Calculated properties

According to harmonic transition-state theory on RPBE//rev-vdW-DF2, cleavage of SiCl<sub>2</sub>CH<sub>3</sub>* into CH<sub>3</sub>* and SiCl<sub>2</sub>* on PtSi(011) terminated by Si (axis convention b < a < c) has a log10 of the forward rate constant in s⁻¹ (200 °C) of -4.3, a log10 of the forward rate constant in s⁻¹ (300 °C) of -1.4, a log10 of the forward rate constant in s⁻¹ (400 °C) of 0.7 and a log10 of the backward rate constant in s⁻¹ (300 °C, per site at unit coverages) of -2.2.
At the r2SCAN + T-matrix and Boltzmann transport level, a substitutional Nb atom (NbC) in C (Fd-3m) (1E20 defects/cm3 of charge +1, Nb relaxes away from the ideal site, phonon scattering by carriers not included) (remark: this method missed its lab check on dopants that give free carriers) shows a lattice thermal conductivity at 300 K (free paths limited by boundaries to 20 nm) of 57.0 W/(m K), a lattice thermal conductivity at 300 K (free paths limited by boundaries to 100 nm) of 135 W/(m K) and a lattice thermal conductivity at 300 K (free paths limited by boundaries to 1000 nm) of 229 W/(m K).
According to LAK, YIrGe (Pnma) (geometry optimized at the r²SCAN level, axis convention b < a < c) has a mean Fermi velocity of 4.25 ×10⁵ m/s.
According to HSE06+rVV10 on r2SCAN+rVV10 geometries, single Mo atom on free-standing ML 1H-WSe<sub>2</sub> with a pair of nearest-neighbour vacant Se columns (adsorption site, 77-atom periodic sheet) has a highest filled level relative to the vacuum (on the atom's side) of -5.33 eV and a lowest empty level relative to the vacuum (on the atom's side) of -4.14 eV.